DFT results

formula; space group; theory; shear modulus μ [GPa]; elastic modulus (E) [GPa]
tetragonal ordered W0.8Mo0.2; No. 87; DFT-r2SCAN; 153; 395
triclinic FeZrF6; No. 2; r2SCAN+U; 14; 27
NbMnSi; P-62m; DFT-r2SCAN; 109; 267
cubic Co2VSi; No. 225; DFT-r2SCAN; 110; 287
triclinic Mn4O5(OH)3; No. 1; r2SCAN+U; 68; 178
cubic HoCu4Au; No. 216; DFT-r2SCAN; 47; 126
C15 LaNi2; -; DFT-r2SCAN; 31; 85
tetragonal ThFe2GeC; No. 99; DFT-r2SCAN; 44; 117